[HSE06+D3(BJ)] monoclinic C4I2F6Te (space group #15): E_form = -0.78 eV per atom
[WC] BaPdBi2 (space group Cmcm) (remark: doubtful: it includes the strain energy of another functional's geometry): E_form = -0.70 eV per atom
[PBEsol] hexagonal YZnPb (space group #194): density of states N(E) averaged over approximately E_F ± 0.4 eV = 0.203 states/eV per atom, G_Hill = 42.75 GPa, VRH Young's modulus = 105.4 GPa, elastic stiffness c11 = 130.8 GPa, elastic stiffness c12 = 47.03 GPa, elastic stiffness c13 = 43.62 GPa
[HISS] rhombohedral Pt2Cu2Zn (space group #166): average volume per atom = 13.7 Å³/atom
[r2SCAN] FeRh2Pt3 (space group P3m1): density of states N(E) averaged over approximately E_F ± 0.2 eV = 1.228 states/eV per atom, spin polarization near the Fermi level = 2.85 %, max. atomic spin moment m_s = 3.183 Bohr magnetons
[r2SCAN] triclinic SrMg2Ti2O7 (space group #1), ordering with Cm symmetry, 67% of pairs unlike: ΔE relative to the Imm2 configuration = 124.1 meV per atom
[MACE-MPA-0 (machine-learned potential)] rhombohedral Pb7S2Se2Te3 (space group #166): average volume per atom = 31.5 Å³/atom
[SOGGA] HgCdSeTe (space group P-4m2), Pmm2 order with 33% unlike pairs: ΔE relative to the P-4m2 configuration = -0.007 meV per atom
[PET-OMat-S (machine-learned potential)] tetragonal Ba2FeIr4Ge3 (space group #115): incompressibility = 104 GPa
[HSE06] tetragonal Ta3WO8 (space group #139): average volume per atom = 10.1 Å³/atom
[r2SCAN] hexagonal TiMoP2 (space group #194): ρ = 5.785 g/cc, nearest-neighbor distance averaged over all atoms = 2.466 Å, lattice parameter a = 3.249 Å, c-axis lattice parameter = 12.92 Å, avg. NN distance at the Ti site (6 neighbors) = 2.495 Å
[M11] monoclinic MnS6F2 (space group #12): max. atomic spin moment m_s = 4.787 Bohr magnetons
[SevenNet-0 (machine-learned potential)] B2 nickel monoaluminide: E_form = -0.67 eV per atom [experiment: formation enthalpy -28.3 kcal/mol (CsCl type, 298 K)]
[r2SCAN] β′-molybdic anhydride: shortest Mo nearest-neighbour distance = 1.726 Å, longest Mo–neighbour distance in the first coordination sphere = 2.269 Å
[PBEsol+SOC] Rh4NiCu (space group P3m1): density of states N(E) averaged over approximately E_F ± 0.2 eV = 1.507 states/eV per atom, max. atomic spin moment m_s = 0.725 Bohr magnetons, magnitude of the largest atomic orbital magnetic moment = 0.059 Bohr magnetons
[PBEsol] rhombohedral Co3NiS6 (space group #148): density of states N(E) averaged over approximately E_F ± 0.2 eV = 0.557 states/eV per atom
[r2SCAN] orthorhombic NbMoTe4 (space group #38), +1.6% axial strain in the [100] direction: density of states N(E) averaged over approximately E_F ± 0.2 eV = 0.519 states/eV per atom
[PBEsol] TiMo6Cr (space group Cmmm) (remark: without LO-TO splitting): highest optical phonon frequency at Γ = 315 cm-1
[PET-MAD-S 1.6 (machine-learned potential)] tetragonal Al3B2Sb5 (space group #119): average volume per atom = 24.6 Å³/atom
[PBEsol] tetragonal LuCu4 (space group #87) (remark: without LO-TO splitting): highest optical phonon frequency at Γ = 223 cm-1
[CHGNet 0.3.0 (machine-learned potential)] trigonal V2MoO6 (space group #162), (0001) plane strained biaxially by +3.6%: strain energy E_s = 5.586 meV per atom, direction-averaged in-plane stress σ_ip (positive for tension) = 6.690 GPa
[HSEsol] SiSe2 (space group I4/mcm): electron effective mass m* = 0.75 mₑ
[r2SCAN] tetragonal BaSrFe2O6 (space group #123), magnetic configuration: parallel: magnetization M = 0.80 Bohr magnetons per atom
[rSCAN] trigonal GaAl5N5Sb (space group #156): calculated bandgap = 0.00 eV